Relaxed structures from a DFT study of these cases:
- Cu on Ga's site with added H near the interface of amorphous HfO2 on amorphous InGaZnO4
- Cu on Ga's site near the interface of amorphous HfO2 on amorphous InGaZnO4

They can include metastable forms and reference structures, such as a clean host or a free molecule. Learned potentials proposed many of the starting structures, and made any amorphous part.

A periodic cell (CuGa19Hf40In20O160Zn20, charge -1, net moment 1 μB), relaxed in HSE06:
260
Lattice="11 0 0 0 11 0 0 0 26.3517" pbc="T T T"
O 7.869 1.087 0.073
O 6.037 8.416 0.115
In 1.709 9.326 0.238
O 4.353 5.728 0.423
O 5.182 0.088 0.472
Ga 0.836 4.337 0.709
O 3.42 8.287 0.658
In 9.547 2.125 0.918
O 10.36 5.599 0.864
Zn 5.237 2.025 1.017
O 0.186 7.966 1.126
O 7.641 9.794 1.52
Zn 6.958 7.475 1.58
O 7.164 5.403 1.704
In 4.841 9.565 1.813
In 1.869 1.036 1.916
In 9.686 9.543 1.869
O 0.736 10.289 1.853
O 0.743 2.837 1.977
O 1.831 5.377 1.954
Zn 7.27 0.592 2.107
O 3.632 2.146 2.193
Ga 8.985 5.497 2.212
In 3.626 6.614 2.183
O 8.761 7.437 2.302
O 6.588 2.397 2.417
Ga 0.641 6.765 2.464
O 9.216 3.651 2.633
O 9.258 0.847 2.666
O 5.345 7.744 2.769
O 3.198 10.446 2.804
Zn 2.938 3.786 2.858
Zn 6.211 4.2 2.984
O 1.977 7.822 3.111
O 5.837 10.82 3.42
O 4.489 4.896 3.453
O 10.45 5.912 3.613
Ga 1.637 9.616 3.563
Zn 4.234 0.933 3.706
In 0.083 3.831 3.787
Zn 8.158 2.445 3.903
O 10.279 9.269 3.917
O 1.2 0.596 4.098
O 1.977 4.015 4.535
O 7.657 5.958 4.545
In 9.094 7.579 4.51
In 10.172 0.33 4.612
In 5.796 7.165 4.731
O 3.695 6.871 4.937
Ga 6.796 10.354 4.89
O 6.748 3.293 5.048
O 7.268 8.628 4.982
O 8.143 0.647 5.241
O 10.16 2.606 5.162
O 3.745 1.677 5.399
O 2.075 9.443 5.409
In 3.611 4.865 5.493
Ga 7.245 4.815 5.946
In 2.015 0.584 6.088
Zn 5.413 2.137 6.12
Ga 3.007 8.041 6.131
O 5.641 5.66 6.322
O 5.965 0.04 6.396
O 9.894 7.465 6.445
O 10.93 10.699 6.5
O 4.726 8.507 6.768
Zn 0.362 8.764 6.766
Ga 10.619 2.98 6.918
Ga 7.724 0.925 7.11
O 0.094 4.701 7.302
O 1.783 7.386 7.304
O 8.332 4.873 7.433
O 3.267 4.475 7.467
Ga 9.806 6.019 7.528
O 0.977 1.863 7.569
Ga 4.839 10.155 7.579
O 6.501 2.22 7.71
O 3.096 10.725 7.719
O 9.207 2.095 7.765
Zn 5.512 7.01 7.751
O 8.442 10.505 8.033
Zn 1.727 5.581 8.06
In 10.363 0.314 8.475
O 0.612 9.489 8.815
O 7.05 7.36 8.857
In 7.86 3.372 8.998
Zn 2.003 2.196 9.121
Ga 4.218 4.445 9.108
O 4.503 6.325 9.226
O 5.673 10.496 9.159
O 10.324 6.574 9.256
Ga 2.378 9.964 9.289
O 3.882 2.635 9.432
In 7.618 9.216 9.37
Zn 5.538 1.483 9.525
O 6.077 4.335 9.761
O 3.672 8.841 9.868
O 2.321 5.441 10.001
Ga 10.994 8.209 10.017
O 2.143 0.442 10.307
O 7.3 1.884 10.322
O 9.991 0.737 10.457
O 9.232 3.902 10.506
In 6.339 6.262 10.5
Ga 3.205 7.127 10.462
O 9.399 8.817 10.607
Ga 9.681 5.655 10.747
O 1.328 2.764 10.884
Cu 4.963 10.004 10.984
O 1.471 7.907 11.062
O 6.988 9.619 11.294
In 8.177 0.401 11.457
Ga 1.663 4.449 11.518
O 8.162 6.324 11.533
Zn 0.588 0.565 11.554
O 5.163 1.211 11.569
In 3.279 1.909 11.559
O 4.655 6.744 11.802
O 0.059 5.329 11.891
Zn 6.332 2.742 11.985
O 3.458 4.026 11.994
In 9.672 3.11 12.415
In 8.65 8.444 12.566
O 4.303 9.531 12.682
O 0.441 9.989 12.666
Ga 4.448 5.238 12.849
Ga 1.105 8.329 12.94
O 7.89 1.992 12.988
O 6.117 4.397 13.07
O 10.806 1.609 13.208
O 2.664 1.06 13.343
O 8.472 10.472 13.321
O 10.435 7.501 13.356
Zn 5.526 8.326 13.373
O 1.266 3.96 13.543
O 2.063 6.731 13.453
Zn 7.714 5.697 13.557
O 7.18 7.552 13.662
O 9.421 4.571 13.903
Zn 10.349 10.74 14.043
Hf 0.264 5.713 14.056
Zn 3.314 10.352 14.083
Hf 1.45 2.191 14.419
O 4.27 5.516 14.673
Hf 7.573 0.893 14.79
O 1.907 8.859 14.773
O 5.736 2.253 15.145
Hf 3.021 7.142 15.268
O 4.756 8.2 15.261
Hf 5.661 4.226 15.386
O 7.361 5.144 15.528
O 0.724 0.33 15.562
O 9.052 10.881 15.697
O 8.585 2.368 15.757
O 2.945 2.645 15.832
O 1.677 5.659 15.827
O 10.23 6.024 15.843
O 6.133 10.827 15.773
O 0.209 2.845 15.931
O 3.423 10.714 16.032
Hf 9.182 4.315 16.135
Hf 4.537 1.273 16.524
Hf 10.149 1.218 16.703
Hf 1.37 9.729 16.687
Hf 5.811 9.041 16.754
O 7.521 8.126 16.915
O 2.428 7.858 17.15
O 10.822 8.292 17.118
O 5.432 4.334 17.339
Hf 1.78 3.385 17.426
Hf 0.586 6.418 17.398
O 10.866 4.359 17.637
O 8.297 4.696 17.901
O 5.08 7.418 17.903
O 10.489 10.619 17.955
O 5.836 1.486 18.066
Hf 9.055 8.836 18.114
Hf 6.721 6.14 18.195
O 3.466 2.328 18.271
O 2.305 10.279 18.333
O 9.319 2.025 18.368
O 1.026 1.93 18.511
O 2.088 5.179 18.536
O 5.113 9.919 18.541
O 7.959 10.444 18.649
Hf 3.535 8.524 19.015
Hf 5.211 3.24 19.152
O 8.103 7.25 19.181
Hf 9.796 3.853 19.293
O 10.578 6.145 19.3
Hf 9.61 0.476 19.698
Hf 2.531 0.866 19.66
O 5.807 5.332 19.72
O 1.656 7.804 19.699
Hf 6.282 0.257 19.764
O 9.961 8.879 20.003
O 6.822 2.555 20.186
Hf 1.363 5.795 20.347
O 4.533 1.288 20.375
O 8.587 4.849 20.504
O 0.478 0.209 20.622
O 2.958 9.952 20.622
O 0.421 4.043 20.681
O 4.242 7.62 20.669
O 9.654 2.279 20.801
O 4.157 3.844 20.791
Hf 9.246 6.767 20.869
O 8.062 0.219 20.993
Hf 0.777 9.145 21.035
O 2.249 2.022 21.365
O 5.96 9.923 21.456
Hf 4.65 5.732 21.599
Hf 7.553 3.579 21.75
O 0.146 7.035 21.745
Hf 0.363 2.274 21.877
O 7.892 7.841 21.883
O 2.523 5.937 21.971
Hf 4.113 2.345 22.309
O 6.485 5.22 22.291
Hf 4.156 9.236 22.251
Hf 7.865 9.791 22.42
O 2.052 8.696 22.604
O 10.041 9.572 22.58
O 4.014 0.241 22.844
O 6.153 2.46 22.885
O 8.918 5.605 22.85
O 5.062 7.396 23.093
O 4.122 4.295 23.208
O 8.706 2.89 23.276
Hf 1.513 6.962 23.431
O 0.574 0.837 23.454
O 0.392 3.416 23.527
Hf 7.234 6.724 23.558
O 8.487 0.115 24.045
O 7.219 8.773 24.13
O 3.234 2.127 24.294
Hf 9.656 4.439 24.355
Hf 10.379 10.425 24.379
O 3.951 9.282 24.499
O 6.101 0.335 24.579
Hf 7.296 2.017 24.58
O 0.079 6.036 24.588
O 2.938 6.352 24.69
Hf 4.106 0.254 24.867
O 5.876 5.86 24.89
O 0.598 8.647 24.896
Hf 1.176 2.068 24.999
Hf 3.959 4.365 25.168
O 8.488 6.375 25.239
Hf 4.566 7.435 25.305
O 8.179 3.649 25.581
O 5.519 3.09 25.756
Hf 7.256 10.045 25.794
O 10.788 0.799 25.929
O 10.696 3.325 25.931
Hf 10.144 7.288 25.858
O 9.288 9.255 25.901
O 2.217 3.705 25.992
O 2.365 0.385 26.116
Zn 6.774 4.809 26.265

A periodic cell (CuGa19Hf40In20O160Zn20, charge -2), relaxed in HSE06:
260
Lattice="11 0 0 0 11 0 0 0 26.3517" pbc="T T T"
O 7.879 1.091 0.069
O 6.045 8.402 0.123
In 1.722 9.31 0.241
O 4.353 5.725 0.435
O 5.197 0.067 0.467
Ga 0.826 4.333 0.711
O 3.428 8.272 0.671
O 10.344 5.582 0.845
In 9.557 2.108 0.936
Zn 5.253 2.011 1.019
O 0.197 7.947 1.124
O 7.641 9.792 1.521
Zn 6.959 7.462 1.601
O 7.166 5.388 1.723
In 4.849 9.548 1.82
O 0.736 10.274 1.838
In 1.865 1.018 1.911
In 9.687 9.536 1.871
O 0.744 2.825 1.972
O 1.826 5.369 1.951
Zn 7.282 0.582 2.126
O 3.63 2.122 2.166
Ga 8.99 5.484 2.207
In 3.647 6.586 2.233
O 8.771 7.43 2.291
O 6.606 2.377 2.404
Ga 0.651 6.759 2.471
O 9.222 3.633 2.636
O 9.279 0.81 2.661
Zn 2.928 3.755 2.842
O 5.361 7.737 2.794
O 3.196 10.43 2.79
Zn 6.239 4.175 3.028
O 1.981 7.816 3.115
O 4.484 4.833 3.424
O 5.835 10.809 3.42
O 10.449 5.896 3.602
Ga 1.629 9.608 3.561
Zn 4.234 0.92 3.686
In 0.088 3.819 3.792
Zn 8.176 2.436 3.936
O 10.306 9.246 3.908
O 1.205 0.573 4.089
O 1.98 3.996 4.525
In 9.104 7.567 4.513
In 10.175 0.307 4.62
O 7.654 5.975 4.575
In 5.81 7.199 4.792
O 3.71 6.808 4.862
Ga 6.796 10.362 4.897
O 6.739 3.329 4.996
O 7.303 8.648 4.963
O 8.138 0.657 5.233
O 10.169 2.576 5.151
O 3.747 1.679 5.364
O 2.097 9.422 5.396
In 3.646 4.81 5.474
Ga 7.239 4.813 5.966
In 2.036 0.554 6.082
Zn 5.397 2.112 6.122
Ga 2.995 7.971 6.055
O 5.633 5.655 6.349
O 5.955 0.018 6.406
O 9.894 7.43 6.442
O 10.939 10.66 6.482
O 4.742 8.453 6.655
Zn 0.382 8.71 6.76
Ga 10.655 2.922 6.912
Ga 7.715 0.903 7.125
O 1.758 7.227 7.14
O 0.122 4.645 7.282
O 3.343 4.327 7.445
O 8.351 4.844 7.433
Ga 9.848 5.971 7.512
O 1.021 1.824 7.552
O 6.545 2.276 7.623
Ga 4.824 10.075 7.565
O 3.117 10.734 7.708
O 9.25 2.036 7.752
Zn 5.387 7.005 7.817
Zn 1.797 5.475 8.03
O 8.433 10.453 8.001
In 10.36 0.231 8.466
O 0.637 9.427 8.753
O 6.955 7.347 8.891
In 7.917 3.301 8.977
Ga 4.418 4.226 9.021
Zn 2.064 2.069 9.115
O 5.664 10.369 9.143
O 4.521 6.06 9.244
O 10.312 6.538 9.246
Ga 2.424 9.889 9.279
O 3.957 2.495 9.414
O 3.568 8.515 9.377
In 7.59 9.2 9.384
Zn 5.545 1.268 9.685
O 6.181 4.201 9.927
O 2.122 5.508 9.985
Ga 0.027 8.168 9.985
O 7.363 1.714 10.155
O 2.198 0.363 10.313
O 10.054 0.702 10.439
Ga 3.162 7.042 10.386
O 9.209 3.89 10.518
In 6.317 6.223 10.531
O 9.441 8.778 10.565
Ga 9.65 5.654 10.737
O 1.397 2.712 10.874
Cu 4.91 9.918 11.034
O 1.503 7.984 11.062
O 7.11 9.621 11.33
In 8.231 0.431 11.462
Zn 0.632 0.58 11.547
Ga 1.639 4.434 11.469
In 3.331 1.903 11.596
O 8.148 6.327 11.55
O 5.259 1.415 11.705
O 4.608 6.76 11.756
Zn 6.398 2.942 11.877
O 0.003 5.259 11.911
O 3.439 4.073 11.951
In 9.688 3.185 12.459
In 8.64 8.492 12.524
O 4.109 9.469 12.71
O 0.472 10.043 12.71
Ga 4.393 5.289 12.849
O 7.898 2.085 12.931
Ga 1.122 8.373 12.918
O 6.104 4.516 13.103
O 10.812 1.657 13.214
O 10.438 7.529 13.318
Zn 5.489 8.402 13.318
O 2.668 1.105 13.38
O 8.492 10.552 13.352
O 2.05 6.774 13.465
O 1.271 4.003 13.567
Zn 7.694 5.793 13.589
O 7.15 7.643 13.649
O 9.397 4.638 13.948
Hf 0.26 5.763 14.059
Zn 3.269 10.38 14.118
Zn 10.35 10.787 14.053
Hf 1.439 2.237 14.427
O 4.23 5.55 14.679
Hf 7.552 0.961 14.756
O 1.86 8.88 14.831
O 5.736 2.315 15.151
Hf 3.01 7.194 15.28
O 4.75 8.235 15.28
Hf 5.654 4.288 15.372
O 0.69 0.354 15.579
O 7.342 5.233 15.578
O 8.577 2.431 15.731
O 8.986 10.937 15.731
O 1.673 5.703 15.842
O 6.114 10.882 15.757
O 2.936 2.682 15.852
O 10.232 6.078 15.858
O 0.206 2.866 15.955
Hf 9.174 4.371 16.141
O 3.406 10.76 16.061
Hf 4.535 1.319 16.521
Hf 10.112 1.25 16.699
Hf 5.804 9.092 16.746
Hf 1.345 9.762 16.709
O 7.513 8.172 16.916
O 10.81 8.326 17.145
O 2.422 7.888 17.182
O 5.418 4.367 17.338
Hf 1.772 3.412 17.443
Hf 0.59 6.455 17.41
O 10.861 4.398 17.641
O 8.293 4.721 17.917
O 5.08 7.46 17.91
O 10.474 10.658 17.964
O 5.832 1.518 18.073
Hf 9.04 8.867 18.121
Hf 6.707 6.169 18.176
O 3.463 2.354 18.285
O 9.305 2.059 18.373
O 2.289 10.308 18.358
O 1.023 1.98 18.564
O 2.086 5.203 18.552
O 5.106 9.955 18.55
O 7.95 10.476 18.666
Hf 3.529 8.556 19.021
Hf 5.212 3.274 19.153
O 8.097 7.273 19.176
Hf 9.794 3.883 19.294
O 10.575 6.167 19.311
Hf 9.601 0.511 19.705
Hf 2.531 0.896 19.671
O 5.798 5.364 19.712
O 1.649 7.828 19.717
Hf 6.275 0.285 19.773
O 9.951 8.895 20.012
O 6.819 2.584 20.195
O 4.531 1.309 20.389
Hf 1.358 5.818 20.359
O 8.582 4.874 20.506
O 0.462 0.233 20.637
O 2.954 9.976 20.638
O 0.415 4.069 20.699
O 4.236 7.642 20.675
O 9.643 2.312 20.807
O 4.157 3.864 20.796
Hf 9.239 6.789 20.864
O 8.06 0.243 21.01
Hf 0.767 9.168 21.048
O 2.247 2.04 21.386
O 5.96 9.937 21.463
Hf 4.648 5.752 21.599
Hf 7.568 3.596 21.761
O 0.137 7.049 21.758
Hf 0.357 2.294 21.883
O 7.888 7.85 21.893
O 2.523 5.955 21.98
Hf 4.117 2.362 22.317
O 6.479 5.231 22.288
Hf 4.153 9.247 22.257
Hf 7.863 9.803 22.426
O 2.048 8.711 22.613
O 10.043 9.576 22.586
O 4.016 0.251 22.852
O 6.159 2.477 22.891
O 8.901 5.592 22.857
O 5.06 7.401 23.097
O 4.118 4.306 23.215
O 8.718 2.885 23.285
Hf 1.508 6.976 23.441
O 0.566 0.845 23.457
O 0.395 3.425 23.537
Hf 7.226 6.728 23.565
O 8.49 0.116 24.048
O 7.213 8.783 24.134
O 3.237 2.136 24.302
Hf 9.649 4.446 24.368
Hf 10.378 10.428 24.388
O 3.953 9.285 24.508
O 6.104 0.344 24.578
Hf 7.302 2.023 24.584
O 0.072 6.042 24.588
O 2.931 6.359 24.7
Hf 4.11 0.259 24.873
O 5.87 5.86 24.897
O 0.599 8.646 24.9
Hf 1.175 2.069 25.002
Hf 3.954 4.367 25.176
O 8.482 6.39 25.239
Hf 4.563 7.434 25.323
O 8.158 3.67 25.573
O 5.511 3.088 25.762
Hf 7.249 10.049 25.802
O 10.796 0.793 25.936
O 10.684 3.312 25.935
Hf 10.14 7.29 25.864
O 9.289 9.258 25.906
O 2.206 3.711 25.99
O 2.367 0.377 26.11
Zn 6.748 4.805 26.287

A periodic cell (CuGa19HHf40In20O160Zn20, charge -1), relaxed in r2SCAN:
261
Lattice="11 0 0 0 11 0 0 0 26.3517" pbc="T T T"
O 7.885 1.056 0.052
O 6.069 8.387 0.109
In 1.742 9.305 0.235
O 4.393 5.709 0.429
O 5.198 0.069 0.457
Ga 0.871 4.341 0.712
O 3.456 8.258 0.672
In 9.537 2.157 0.906
O 10.37 5.587 0.862
Zn 5.262 2.017 0.996
O 0.225 7.951 1.118
O 7.634 9.788 1.53
Zn 6.984 7.484 1.605
O 7.186 5.41 1.718
In 4.863 9.559 1.831
O 0.754 10.288 1.836
In 1.888 1.038 1.903
In 9.703 9.559 1.863
O 0.767 2.846 1.98
O 1.854 5.372 1.971
Zn 7.286 0.592 2.103
O 3.666 2.147 2.171
Ga 9.009 5.505 2.224
In 3.672 6.584 2.231
O 6.644 2.407 2.349
O 8.795 7.454 2.299
Ga 0.676 6.774 2.479
O 9.28 0.837 2.649
O 9.237 3.652 2.645
O 5.385 7.746 2.803
O 3.212 10.449 2.813
Zn 2.955 3.761 2.886
Zn 6.239 4.186 2.99
O 2.006 7.83 3.133
O 4.51 4.853 3.446
O 5.852 10.85 3.419
O 10.47 5.925 3.623
Ga 1.628 9.621 3.573
Zn 4.248 0.946 3.697
In 0.114 3.841 3.798
Zn 8.176 2.447 3.897
O 10.352 9.281 3.917
O 1.226 0.619 4.084
In 9.135 7.599 4.524
In 10.19 0.362 4.61
O 2.006 4.01 4.575
O 7.678 5.999 4.582
In 5.826 7.206 4.803
O 3.719 6.809 4.915
Ga 6.828 10.397 4.888
O 6.756 3.334 4.969
O 7.319 8.677 4.979
O 8.16 0.697 5.246
O 10.201 2.625 5.19
O 3.759 1.755 5.362
O 2.112 9.448 5.417
In 3.684 4.791 5.539
Ga 7.273 4.808 5.95
In 2.044 0.623 6.076
Zn 5.422 2.171 6.098
Ga 3.015 7.997 6.085
O 5.962 0.079 6.385
O 5.646 5.612 6.361
O 9.931 7.494 6.464
O 10.973 10.706 6.477
O 4.763 8.46 6.72
Zn 0.411 8.761 6.767
Ga 10.66 3.022 6.949
Ga 7.715 0.96 7.142
O 1.806 7.332 7.266
O 0.114 4.74 7.396
O 8.375 4.865 7.427
Ga 4.855 10.127 7.534
O 1.043 1.902 7.582
O 6.533 2.347 7.625
O 3.363 4.4 7.567
Ga 9.806 6.068 7.573
O 3.134 10.766 7.705
O 9.243 2.103 7.753
Zn 5.467 6.959 7.806
Zn 1.803 5.543 8.073
O 8.423 10.52 8.059
In 10.377 0.324 8.416
O 7.125 7.282 8.717
O 0.608 9.506 8.797
In 7.878 3.37 8.982
O 5.677 10.395 9.139
Zn 2.081 2.162 9.15
Ga 4.441 4.322 9.153
Ga 2.385 9.973 9.247
O 10.247 6.702 9.315
O 4.564 6.188 9.355
In 7.486 9.197 9.366
O 4.003 2.552 9.528
O 3.561 8.626 9.564
Zn 5.522 1.238 9.76
O 2.147 5.522 10.047
O 7.367 1.666 10.101
O 6.206 4.298 10.08
Ga 10.905 8.347 10.071
O 2.279 0.416 10.345
O 10.259 0.885 10.384
O 9.259 3.894 10.466
Ga 3.1 7.073 10.475
In 6.373 6.499 10.59
O 9.299 9.072 10.618
Ga 9.676 5.656 10.731
O 1.428 2.759 10.924
Cu 4.579 9.505 10.967
O 1.397 8.008 11.116
O 6.622 8.578 11.231
In 8.506 0.591 11.375
Zn 0.749 0.596 11.609
Ga 1.653 4.469 11.552
O 8.227 6.293 11.644
In 3.363 1.976 11.65
O 5.309 1.425 11.832
Zn 6.437 3.041 11.838
O 4.481 6.891 11.931
O 3.452 4.111 12.044
O 10.987 5.243 11.953
In 9.783 3.265 12.455
In 8.543 8.389 12.52
O 0.258 9.992 12.617
H 5.065 10.974 12.604
O 4.657 10.085 12.838
O 7.941 2.169 12.854
Ga 4.426 5.338 12.909
Ga 1.006 8.358 12.978
O 8.134 10.502 13.059
O 10.726 1.588 13.191
O 6.123 4.55 13.165
Zn 5.604 8.379 13.22
O 2.544 1.011 13.317
O 10.373 7.496 13.396
O 1.989 6.739 13.485
O 1.181 3.934 13.607
Zn 7.734 5.775 13.694
O 7.202 7.605 13.872
O 9.368 4.612 14.021
Zn 10.185 10.731 13.957
Hf 0.221 5.733 14.14
Zn 3.248 10.37 14.198
Hf 1.362 2.148 14.465
Hf 7.405 0.993 14.604
O 1.889 8.936 14.703
O 4.224 5.542 14.753
O 5.641 2.282 15.056
O 4.678 8.319 15.089
Hf 2.998 7.174 15.258
Hf 5.659 4.261 15.376
O 8.92 10.897 15.436
O 0.635 0.34 15.542
O 8.4 2.38 15.712
O 7.319 5.239 15.719
O 6.076 10.869 15.716
O 2.841 2.614 15.846
O 1.639 5.685 15.84
O 0.04 2.817 15.936
O 10.184 6.034 15.93
O 3.361 10.75 16.107
Hf 9.182 4.281 16.199
Hf 4.521 1.302 16.524
Hf 9.968 1.171 16.585
Hf 5.782 9.039 16.655
Hf 1.289 9.77 16.719
O 7.485 8.117 16.901
O 2.391 7.905 17.113
O 10.792 8.29 17.12
O 5.353 4.25 17.316
Hf 0.59 6.436 17.44
Hf 1.759 3.37 17.48
O 10.884 4.358 17.656
O 5.034 7.39 17.76
O 10.466 10.626 17.846
O 5.844 1.473 18.041
O 8.298 4.63 17.97
Hf 6.738 6.115 18.085
Hf 9.018 8.788 18.118
O 9.318 2.014 18.312
O 3.462 2.294 18.269
O 2.226 10.283 18.361
O 5.119 9.894 18.48
O 2.113 5.162 18.552
O 7.973 10.445 18.583
O 1.019 2.003 18.669
Hf 3.542 8.515 18.976
Hf 5.219 3.229 19.144
O 8.101 7.196 19.152
Hf 9.825 3.813 19.308
O 10.582 6.132 19.316
O 5.824 5.319 19.648
Hf 6.299 0.242 19.733
Hf 9.648 0.457 19.652
Hf 2.55 0.861 19.681
O 1.655 7.784 19.666
O 9.961 8.9 19.972
O 6.842 2.52 20.16
O 4.554 1.274 20.369
Hf 1.385 5.782 20.368
O 8.625 4.807 20.538
O 0.493 0.177 20.613
O 4.27 7.596 20.607
O 3.002 9.931 20.599
O 0.43 4.048 20.726
O 9.671 2.239 20.779
O 4.167 3.837 20.781
O 8.094 0.19 20.941
Hf 9.251 6.724 20.885
Hf 0.782 9.127 21.023
O 2.265 2.002 21.389
O 5.976 9.916 21.425
Hf 4.68 5.731 21.562
Hf 7.553 3.537 21.733
O 0.159 7.031 21.744
O 7.89 7.834 21.847
Hf 0.375 2.257 21.878
O 2.557 5.949 21.975
Hf 4.178 9.226 22.236
Hf 4.13 2.338 22.315
O 6.514 5.203 22.258
Hf 7.893 9.783 22.396
O 2.074 8.695 22.586
O 10.062 9.55 22.564
O 4.029 0.22 22.833
O 6.163 2.427 22.87
O 8.955 5.646 22.861
O 5.082 7.38 23.063
O 4.149 4.29 23.201
O 8.715 2.898 23.273
O 0.599 0.819 23.446
Hf 1.532 6.97 23.446
O 0.406 3.405 23.523
Hf 7.249 6.719 23.549
O 8.513 0.111 24.013
O 7.244 8.761 24.112
O 3.262 2.117 24.288
Hf 9.677 4.434 24.36
Hf 10.396 10.416 24.372
O 3.964 9.259 24.502
O 6.12 0.312 24.559
Hf 7.306 2.004 24.585
O 0.097 6.026 24.594
O 2.954 6.341 24.696
Hf 4.123 0.236 24.862
O 5.895 5.834 24.873
O 0.617 8.629 24.88
Hf 1.196 2.059 25
Hf 3.997 4.346 25.167
O 8.488 6.355 25.255
Hf 4.587 7.414 25.317
O 8.218 3.624 25.616
O 5.563 3.06 25.722
Hf 7.264 10.027 25.791
O 10.794 0.799 25.918
O 10.734 3.331 25.924
Hf 10.155 7.274 25.867
O 9.301 9.249 25.904
O 2.252 3.693 25.994
O 2.381 0.379 26.101
Zn 6.818 4.828 26.271
